Q: What does HSE give for vanadium (V, which isn't a vacancy) on Mg's site in rutile MgF2 (P42/mnm)?
A: The shortest V–F separation, defect charge +2 is 1.80 angstrom, the V displacement from the ideal lattice site, charge state +2 is 0.00 angstrom, the shortest V–F separation, defect charge +1 is 1.92 angstrom, the V displacement from the ideal lattice site, charge state +1 is 0.00 angstrom, the shortest V–F separation, defect charge 0 is 2.04 angstrom and the V displacement from the ideal lattice site, charge state 0 is 0.00 angstrom.